SevenNet-l3i5 (machine-learned potential) run on SnSe2 (tin selenide), neutral point defect Se_Sn in a sheet, tin-rich, 36 atoms/cell finished: defect formation energy = 2.43 eV
PBEsol run on rhombohedral Sn2GeSi (R3m, rhombohedral), neutral point defect Sn_Ge, relative to the pure elements, supercell of 28 atoms (remark: doubtful: it includes the strain energy of another functional's geometry) finished: defect formation energy = -0.02 eV
PBEsol run on calcite-type FeCO3, neutral point defect V_C, relative to the pure elements, supercell of 30 atoms (remark: doubtful) finished: defect formation energy = 2.20 eV
LDA run on triclinic Si3GeSn2 (P1, triclinic), neutral point defect V_Sn (site 3 of 4), relative to the pure elements, supercell of 24 atoms (remark: doubtful: it includes the strain energy of another functional's geometry) finished: defect formation energy = 2.34 eV
vdW-DF-C09 run on monoclinic MgZnO2 (magnesium zinc oxide) (Cm, monoclinic), neutral point defect Li_i, relative to the pure elements, supercell of 36 atoms (remark: doubtful: it includes the strain energy of another functional's geometry) finished: defect formation energy = 0.44 eV
MACE-MPA-0+D3(BJ) (machine-learned potential) run on monoclinic Al4SiO8 (C2/m, monoclinic), neutral point defect O_i, relative to the pure elements, supercell of 26 atoms finished: defect formation energy = 2.13 eV
MACE-MPA-0+D3(BJ) (machine-learned potential) run on monoclinic As2S3 (C2/m, monoclinic), neutral point defect V_As (3-fold site), arsenic-rich, 30 atoms/cell finished: defect formation energy = 0.92 eV
MACE-MPA-0+D3(BJ) (machine-learned potential) run on trigonal Te, neutral point defect O_i, relative to the pure elements, supercell of 27 atoms (remark: doubtful: it relaxed to a cell whose proportions differ from the given one's by over 8%) finished: defect formation energy = -0.51 eV
LDA run on trigonal MgZn2O3 (magnesium zinc oxide) (P3m1, trigonal), neutral point defect V_O (site 4 of 6), relative to the pure elements, supercell of 36 atoms (remark: doubtful: it includes the strain energy of another functional's geometry) finished: defect formation energy = 4.35 eV
PBEsol run on rhombohedral InAlS3 (indium aluminum sulfide) (R3c, rhombohedral), neutral point defect V_Al, relative to the pure elements, supercell of 30 atoms (remark: doubtful: it includes the strain energy of another functional's geometry) finished: defect formation energy = 5.86 eV
PBE+D3 run on alpha-PbO2-type GeO2, neutral point defect H_i, germanium-rich, 24 atoms/cell (remark: doubtful: it includes the strain energy of another functional's geometry) finished: defect formation energy = 1.35 eV
PBE run on tetragonal Hf3ZrO8 (hafnium zirconium oxide) (I-42m, tetragonal), neutral point defect V_O (next to 1 Hf and 1 Zr), relative to the pure elements, supercell of 24 atoms finished: defect formation energy = 5.94 eV
PBEsol run on cubic Be4TeO7 (F-43m, cubic), neutral point defect V_Te, relative to the pure elements, supercell of 48 atoms finished: defect formation energy = 14.14 eV
PBE run on graphite (C) (P6_3/mmc, hexagonal), neutral point defect H_i, relative to the pure elements, supercell of 36 atoms (remark: doubtful: it includes the strain energy of another functional's geometry) finished: defect formation energy = 1.53 eV
r2SCAN run on tetragonal HfZrGe2O8 (I-4, tetragonal), neutral point defect V_Ge (site 1 of 2), relative to the pure elements, supercell of 24 atoms finished: defect formation energy = 11.18 eV
PBE run on M'-type YTaO4, neutral point defect V_O (4-fold site), relative to the pure elements, supercell of 24 atoms finished: defect formation energy = 5.88 eV